Calculated properties

compound & space group & case & experimental value & theory & remark & result \\
\hline
non-crystalline In–Ga–Zn oxide with [In]:[Ga]:[Zn] = 4:1:1 & - & In atom (bonded to 6 O at 2.06 to 2.36 Å), quenched sample no. 3, free of defects & - & HSE06 on r2SCAN geometries & such values missed their lab check, which had only other elements; a learned potential made the glass & QCC C_Q for In-115 -177 MHz \\
gaseous HfCl(OMe)3 & - & name: chlorotrimethoxohafnium & - & PBE0-D3(BJ)//ωB97X-D3(BJ) & not checked against measurements; the ion is at best metastable; a dipole-bound anion wouldn't show in this basis & EA_ad -0.26 eV \\
zincblende Al0.75Sc0.25N with 2.08% of the cations replaced by Zn and 2.08% of the anions by O & - & zero pressure, one Al35Sc12ZnN47O SQS & - & r2SCAN+rVV10 & not checked against measurements & energy difference from the wurtzite phase, E − E_wurtzite 99.2 meV per formula unit \\
reaction AlH(Cp)* → Al(Cp)* + H* on Al-terminated Al3Ti(110) & - & - & - & harmonic transition-state theory on RPBE//rev-vdW-DF2 & - & log10(k_f/s⁻¹) at 200 °C 10.6; log10(k_f/s⁻¹) at 300 °C 11.1; log10(k_f/s⁻¹) at 400 °C 11.5; log10(k_rev/s⁻¹) at 300 °C, per site at unit coverages 10.6 \\
OTi3 & P312 & r2SCAN lattice parameters and atomic positions & - & DFT (PBEsol) & - & specific Sharvin conductance, (0001) plane 0.263 ×10¹⁵ S/m²; specific Sharvin conductance, (10-10) plane 0.163 ×10¹⁵ S/m²; specific Sharvin conductance, (11-20) plane 0.169 ×10¹⁵ S/m²; specific Sharvin conductance, (10-11) plane 0.186 ×10¹⁵ S/m² \\
aqueous conversion of [Y(OH)4(H2O)2]⁻ (distorted octahedral, singlet) to [Y(OH)4]⁻ (tetrahedral, singlet) & - & equation balanced using liquid H2O & - & LC-ωPBE-D3(BJ)/SMD//B3LYP-D4 with no outer waters & not checked against measurements & standard Gibbs free energy change at 25 °C -14.7 kJ mol⁻¹ \\
the gas-phase reaction Ni(CH2CHCH2)Cp → Ni(CH2CHCH2) + Cp & - & - & - & RPBE//PBE0-D3(BJ) & not checked against measurements & ΔH_r(T = 298 K) 340.4 kJ mol⁻¹ \\
free-standing (100) film of 3 cation layers cut from body-centred tetragonal (P42/mnm) AlN & - & indexing cell: 5.3 × 5.3 × 3.1 Å, adsorbates: none & - & LDA on r2SCAN+rVV10 geometries & not checked against measurements & specific surface energy (mean of both faces) 1.73 J/m²; energy difference ΔE relative to the bulk P63mc wurtzite polymorph 669.8 meV per cation; energy of the crystal that it was cut from relative to the bulk wurtzite (P63mc) phase 81.2 meV per cation; absolute difference in E_vac between the top and bottom surfaces 0.00 eV \\
O-vacancy defect in a-In-Ga-Zn-O of metal composition In:Ga:Zn = 1:1:2 (atomic) & - & site-averaged, Fermi level at the conduction band minimum (n-type limit), ½O2 reference & - & DD-PBE0 & a learned potential made the glass; not checked against measurements & energy required to form the defect in charge state +2 4.51 eV \\
Al(CH3)2Cl* + TiBr4* ⟶ Al(CH3)2BrCl* + TiBr3* step at the Al-terminated γ-TiAl (110) slab & - & - & - & RPBE//rev-vdW-DF2 & this method puts whole depositions too far uphill; may include the slab's own magnetism & reaction energy for separately adsorbed reactants and products -0.01 eV \\
amorphous Al2O3 with 7.2×10¹⁴ OH/cm² & - & reaction O-H* + Ti(NMe2)4 → O-Ti(NMe2)3* + HNMe2 (Ti(NMe2)4 = tetrakis(dimethylamido)titanium), 10 Pa gas pressure, 1.11 nm² cell & - & transition-state theory on rev-vdW-DF2//r2SCAN+rVV10 & this method missed its lab check on sticking probabilities; one patch of a glass that a learned potential made; other bonds change too; the slab has a lower form & Arrhenius activation energy for reaction from the adsorbed state (250 °C) 0.24 eV; log10 of the forward rate constant from the adsorbed state (s⁻¹) at 250 °C 9.1; common logarithm of the rate coefficient for the reverse process (per second) at 250 °C 11.8; log10 of the reactive sticking probability at 250 °C -1.9 \\
SiF2(ads) → SiF(ads) + F(ads) on the Ru(0001) surface & - & - & - & RPBE//rev-vdW-DF2 & - & activation energy from the adsorbed reactant 1.09 eV; apparent activation barrier, referenced to the gas-phase reactant -1.16 eV \\
Pt & Fm-3m & B bound to a monovacancy, B coordinated by 5 Pt & - & DFT (r2SCAN) & run without spin, though r2SCAN would give the crystal moments & Bader charge on B 0.74 e; QTAIM atomic basin volume of B 5.8 Å³ \\
a-InGaZnO4 (cooling rate 270 K/ps) & - & O atom (bonded to 1 In, 1 Ga and 2 Zn; 2.50 Å from the defect) at an O vacancy holding two H (charge 0; as two H on metals; the missing O was bonded to 2 In and 2 Ga; nearest metals Ga at 1.8 Å, In at 2.1 Å, Ga at 2.4 Å, In at 2.5 Å and In at 3.6 Å) & - & DFT (r2SCAN) & not checked against measurements; a learned potential made the glass; with the core hole its sign may differ & O 1s BE shift (initial state only) vs. mean O BE of the defect-free film 0.25 eV; initial-state contribution to the O 1s binding energy shift, referenced to the same atom with no defect present 0.48 eV \\
Si32C16O48H32 model of organosilicate glass (SiCOH) in which one bridge in four is CH2 & - & reaction Si-O + HBr → Si-Br + H-O of one molecule with one Si-O bond, one representative site, d(Si–O) = 1.62 Å, ∠Si–O–Si = 144°, attacked Si bound to 4 O, leaving O to 2 Si & - & r2SCAN+rVV10 & not checked against measurements; the glass is a bond-switching model & insertion energy of the intact molecule from the gas phase to a site beside the bond in the empty glass 0.23 eV \\
gas-phase protolysis RuCp2 + HI → RuCpI + CpH & - & - & - & ωB97X-D3(BJ) & - & length of the newly formed Ru–I bond in the first product 2.55 Å; Ru-I Mayer BO (bond formed, product 1) 0.98; Hirshfeld charge of Ru in the first product 0.28 e; new H–C bond length in the second product 1.11 Å; Mayer bond order between the newly bonded H and C atoms in the second product 0.92 \\
Y-doped, O-deficient tetragonal ZrO2 (P42/nmc) with Y on 12.5% of cation sites and compensating vacancies on 3.12% of O sites & - & in-plane cell vectors of the polar phase's (111) plane scaled by +2% biaxial strain, own orientation of lowest energy, one special quasi-random Zr28Y4O62 cell & - & r2SCAN+rVV10 & the tetragonal cell is distorted, and is tetragonal only on average & volume per cation site 34.78 Å³; σ_in-plane, mean (+ tensile, − compressive) 5.7 GPa \\
clean (100) surface of TiN & - & C atom (in C2H6N; bonded to 3 H and N; one of 2 alike) of the adsorbed product of the step SiMe3(NMe2) → SiMe3* + NMe2*, adsorbed at an areal density of 0.86/nm² & - & r2SCAN on r2SCAN+rVV10 geometries & the product may have lower forms & C Bader charge (ground state) 0.39 e \\
uncovered W(110) vs. NH2/NH-terminated amorphous Si3N4 (4.3 and 4.3 per nm² respectively) & - & initial uptake of bis(cyclopentadienyl)dihydridomolybdenum after the inhibitor bis(dimethylamino)dimethylsilane (100 Pa; a full layer wherever it stays), at 10 Pa precursor & - & transition-state theory on rev-vdW-DF2//r2SCAN+rVV10 (no better than guessing on published processes) & this method missed its lab check on sticking probabilities; first steps on ideal surfaces, not a film's selectivity; one patch of a glass that a learned potential made; the slab has a lower form; this approach missed its lab check on selectivity; uptake on W(110) may be too high & log10(R_W(110)/R_Si3N4) for uptake at 150 °C 10.8; log10(R_W(110)/R_Si3N4) for uptake at 250 °C 8.8; log10(R_W(110)/R_Si3N4) for uptake at 350 °C 7.4 \\
HfO4Zr & Pc & Co_{Hf} center, N↑ − N↓ equivalent to 2 μB at q = +1 and 3 μB at q = 0, higher-lying local minimum at q = 0 & - & HISS & the same atoms are lower as another defect; a lower electronic state was found; the host also self-traps holes; such values missed their lab check & vertical emission energy for radiative hole capture at charge state 0 0.11 eV; Franck-Condon photoionization energy for hole release from charge +1 2.66 eV \\
P–La pair (neutral atoms, isolated) & - & lowest-energy state found, classical scattering from the repulsive branch, as a function of c.m. collision energy & - & scalar-relativistic ωB97M-V & not checked against measurements & diffusion cross section at 100 eV 4.60 Å²; diffusion cross section at 300 eV 2.71 Å²; diffusion cross section at 1000 eV 1.32 Å²; diffusion cross section at 3000 eV 0.633 Å² \\
F4Ti & Pnma & - & formation enthalpy = -3.4204 eV/atom (298 K) & RPBE//rev-vdW-DF2 & not checked against measurements; has imaginary modes & E_f -3.27 eV per atom \\
gas-phase reaction PdCp(allyl) + H2 → Pd(allyl)H + CpH & - & - & - & PBE0-D3(BJ) & not checked against measurements & 298 K reaction enthalpy 128.4 kJ mol⁻¹; entropy change of the reaction at 298 K and 1 bar 64 J/(mol K) \\
clean GaN (10-10) facet & - & reaction Zn(C2H5)2(g) → ZnC2H5* + C2H5* (dissociative adsorption; ZnC2H5 goes to the N atom and C2H5 to the Ga atom) at two bonded surface atoms (bare Ga and bare N), in-plane supercell area 1.32 nm² & - & rev-vdW-DF2//r2SCAN+rVV10 & not checked against measurements & reaction energy relative to the separated reactants -2.44 eV \\
Hf0.5Zr0.5O2 (polar orthorhombic, No. 29) doped with La and Ta on 12.5% and 12.5% of the cation sites respectively & - & unstressed, one Hf12Zr12La4Ta4O64 special quasi-random structure, single-domain, long axis labelled 1, positive 3 along the polarization relative to the fluorite parent phase & - & DFT (LDA) & not checked against measurements & elastic stiffness constant C44 67 GPa; elastic stiffness constant C55 58 GPa; elastic stiffness constant C66 101 GPa \\
Ag-doped Rh(110) (one substitutional dopant, site 4.0 Å below the surface) & - & - & - & r2SCAN+rVV10 on rescaled rev-vdW-DF2 geometries & the same calculation in rev-vdW-DF2 missed its lab check on pure metals & substitution energy E_sub (Ag on the Rh site, elemental solid reference states) 1.06 eV; segregation energy ΔE_seg referenced to a like site 5.2 Å beneath the surface (negative values favour this site) -0.05 eV \\
CaNi2Si & P63/mmc & - & - & DFT (PBEsol) & not checked against measurements & specific Sharvin conductance, (0001) plane 0.358 ×10¹⁵ S/m²; specific Sharvin conductance, (10-10) plane 0.944 ×10¹⁵ S/m²; specific Sharvin conductance, (11-20) plane 0.924 ×10¹⁵ S/m²; specific Sharvin conductance, (10-11) plane 0.900 ×10¹⁵ S/m²; average Sharvin conductance per unit area over all plane orientations 0.779 ×10¹⁵ S/m² \\
bare Ru(0001) versus methylated amorphous SiO2 (SiOCH model) with 2.8 Si-CH3 per nm² and 1.4 OH per nm² & - & initial uptake of bis(ethylcyclopentadienyl)ruthenium after the inhibitor trimethylamine (100 Pa; a full layer wherever it stays), at 10 Pa precursor & - & transition-state theory on r2SCAN+rVV10 (no better than guessing on published processes) & this method missed its lab check on sticking probabilities; first steps on ideal surfaces, not a film's selectivity; one patch of a glass that a learned potential made; the limits are for a further step that takes 1 s or no time; the slab may have a lower form; this approach missed its lab check on selectivity; uptake on Ru(0001) is rough; uptake on SiOCH may be too high & lower limit of log_10[R_uptake(Ru(0001))/R_uptake(SiOCH)] at 150 °C 11.0; upper limit of the log10 uptake-rate ratio Ru(0001)/SiOCH at 150 °C 14.9 \\
AlRh & Pm-3m & free-standing (110) nanofilm (thickness 1.05 nm), thickness: 5 atomic layers, adsorbate: Cl (ordered, top side only), coverage: 8 atoms/nm² & - & PBEsol on rescaled r2SCAN geometries & this method missed its lab check on elements' work functions & mean work function φ (upper and lower surfaces) 5.02 eV \\
wurtzite Zn0.67Mg0.33O with Ca on 4.17% of the cation sites & - & stress-free, one quasi-random Zn30Mg16Ca2O48 cell, single domain & - & hybrid DFT (HSE06) & not checked against measurements & elastic stiffness constant C11 202 GPa; elastic stiffness constant C12 112 GPa; elastic stiffness constant C13 99 GPa; elastic stiffness constant C33 181 GPa; elastic stiffness constant C44 46 GPa \\
non-crystalline In–Ga–Zn oxide with [In]:[Ga]:[Zn] = 1:1:4 & - & O atom (bonded to 1 Ga and 2 Zn; to 1 Ga and 3 Zn without the defect; 3.51 Å from the defect) at an O vacancy holding one H (charge -1; as H on metal; the missing O was bonded to 4 Zn; nearest metals Zn at 1.5 Å, Zn at 1.7 Å, In at 2.1 Å, Zn at 2.7 Å and Zn at 3.3 Å) & - & LAK on r2SCAN geometries & such values missed their lab check; a learned potential made the glass; it may ionize in a larger cell; metals trap two of the electrons, and in HSE06 such forms are almost never as stable as charge +1 & ¹⁷O quadrupolar coupling constant C_Q 3.68 MHz \\
one F atom replacing one O atom in amorphous In-Ga oxide (In:Ga atomic ratio 2:1) & - & where the host O had bonds of 1.83 Å to Ga and 2.03 and 2.11 Å to In, Fermi level at the bottom of the conduction band, with respect to 1/2 F2 and 1/2 O2 & - & hybrid DFT (HSE06) & a learned potential made the glass; not checked against measurements; one site in one model; the ion has left its site, so it's more like an interstitial near a neutral vacancy & energy required to form the defect in charge state -1 0.99 eV \\